Al4Sb3Se (space group Pmm2) (on the lattice of Sc4Sb3Se) was studied in SevenNet-l3i5 (machine-learned potential) (remark: without LO-TO splitting), where its top zone-centre optical mode equals 213 cm-1.
Rb2HgSe2 (space group I4/mmm) was studied in DFT-LDA, where its volume per atom equals 39 Å³/atom.
BCT-zinc(II) oxide (+1.6% uniaxial strain along [001]) was studied in evGW0@r2SCAN, where its calculated band gap equals 2.8 eV. Experimentally, unstrained ZnO (phase not stated) has a band gap of 3.35 eV (bulk, listed as optical band gap).
Within GGA-PBEsol, MgSc2HfO6 (space group R-3) is found to have a lowest optical-branch frequency at the BZ center (negative for an imaginary mode) of 130.5 cm-1, a mean electronic dielectric constant ε∞ of 4.158, a direction-averaged lattice contribution to the thermal conductivity at 300 K of 8.681 W m⁻¹ K⁻¹, a 300 K lattice thermal conductivity (LTC) transverse to the c axis of 10.58 W m⁻¹ K⁻¹, a c-axis lattice thermal conductivity at 300 K of 4.877 W m⁻¹ K⁻¹ and an average lattice thermal conductivity of the isotopically pure crystal at 300 K of 8.713 W m⁻¹ K⁻¹.